Calculated properties

Nb2BiCsO7 (space group Pmc2_1, #26), (100) slab, a half layer of Cs termination above O, from the bulk band edges / HSE06 / ionization energy 4.8 eV
CaH2P2O7 (space group C2/c, #15), Li dopant on a Ca site, in the growth regime where the defect forms most readily / r2SCAN with HSE06 band edges (remark: further charges may be stable) / energy of defect formation with the Fermi level at the gap centre -0.18 eV